Computed values

## Ti2NF2Cl (Pmmm)
PBEsol results
calculated density: 3.836 g/cm3
average nearest-neighbor distance ⟨dNN⟩: 2.066 Å
lattice parameter a: 3.035 Å
cell parameter along the b axis: 3.890 Å
lattice parameter c: 6.716 Å
mean distance between the chlorine site and the 4 closest atoms: 2.573 Å

## NiTi3Si8 (Pm-3m)
PET-OMat-S (machine-learned potential) results
E_f: -0.13 eV/atom